DFT results

Calculations on amorphous Ga-Zn oxide (Ga:Zn = 2:1) (defect-free, quenched sample 2) with LAK ΔSCF on r²SCAN geometries (remark: such values missed their lab check; a learned potential made the glass) yield a change in the mean binding-energy difference O 1s less Ga 2p (relative to crystalline β-Ga2O3) of -0.14 eV and a change in the mean binding-energy difference O 1s less Zn 2p (relative to crystalline ZnO) of -0.02 eV.

Calculations on amorphous In-Ga-O with In:Ga = 1:1 (in the absence of defects) with HSE06 ΔSCF on r²SCAN geometries (remark: such values missed their lab check; a learned potential made the glass) yield a change in the mean binding-energy difference O 1s less Ga 2p (relative to crystalline β-Ga2O3, mean over 4 quenched samples) of -0.28 eV, a change in the mean binding-energy difference O 1s less Ga 2p (relative to crystalline β-Ga2O3, lowest of 4 quenched samples) of -0.36 eV, a change in the mean binding-energy difference O 1s less Ga 2p (relative to crystalline β-Ga2O3, highest of 4 quenched samples) of -0.16 eV, a scatter (1σ) of the change in the mean binding-energy difference O 1s less Ga 2p (over 4 quenched samples) of 0.09 eV, a change in the mean binding-energy difference O 1s less In 3d (relative to crystalline In2O3, mean over 4 quenched samples) of 0.03 eV and a change in the mean binding-energy difference O 1s less In 3d (relative to crystalline In2O3, lowest of 4 quenched samples) of 0.00 eV.

With LAK ΔSCF on r²SCAN geometries, we obtain for the amorphous phase of In-Ga-Zn-O with 5:1:3 cation stoichiometry (in the absence of defects) (remark: such values missed their lab check; a learned potential made the glass) a change in the mean binding-energy difference O 1s less Ga 2p (relative to crystalline β-Ga2O3, mean over 4 quenched samples) of -0.41 eV, a change in the mean binding-energy difference O 1s less Ga 2p (relative to crystalline β-Ga2O3, lowest of 4 quenched samples) of -0.57 eV, a change in the mean binding-energy difference O 1s less Ga 2p (relative to crystalline β-Ga2O3, highest of 4 quenched samples) of -0.25 eV, a scatter (1σ) of the change in the mean binding-energy difference O 1s less Ga 2p (over 4 quenched samples) of 0.13 eV, a change in the mean binding-energy difference O 1s less In 3d (relative to crystalline In2O3, mean over 4 quenched samples) of 0.01 eV and a change in the mean binding-energy difference O 1s less In 3d (relative to crystalline In2O3, lowest of 4 quenched samples) of -0.05 eV.

Calculations on amorphous In-Ga-Zn oxide (In:Ga:Zn = 4:2:3) (defect-free) with r²SCAN ΔSCF (remark: such values missed their lab check; a learned potential made the glass) yield a change in the mean binding-energy difference O 1s less Ga 2p (relative to crystalline β-Ga2O3, mean over 6 quenched samples) of -0.32 eV, a change in the mean binding-energy difference O 1s less Ga 2p (relative to crystalline β-Ga2O3, lowest of 6 quenched samples) of -0.37 eV, a change in the mean binding-energy difference O 1s less Ga 2p (relative to crystalline β-Ga2O3, highest of 6 quenched samples) of -0.22 eV, a scatter (1σ) of the change in the mean binding-energy difference O 1s less Ga 2p (over 6 quenched samples) of 0.06 eV, a change in the mean binding-energy difference O 1s less In 3d (relative to crystalline In2O3, mean over 6 quenched samples) of 0.09 eV and a change in the mean binding-energy difference O 1s less In 3d (relative to crystalline In2O3, lowest of 6 quenched samples) of -0.02 eV.